First-principles data

Q: What does GGA-PBE give for neutral W on the Al site (WAl) (site 3 of 5) in Al$_{10}$MoW (P312, no. 149) (supercell size: 36 atoms)?
A: The average DOS within approximately ±0.4 eV of the Fermi level is 0.261 states/eV per atom.

Task: estimate the PBEsol+U result for TiZrSrBaO$_6$ (F-43m, no. 216) (remark: doubtful: the cell and its end members may not have kept one structure).
Answer: ΔH$_{mix}$ relative to Ba$_2$ZrTiO$_6$ (Fm-3m) and Sr$_2$ZrTiO$_6$ (Fm-3m) 3.748 meV/atom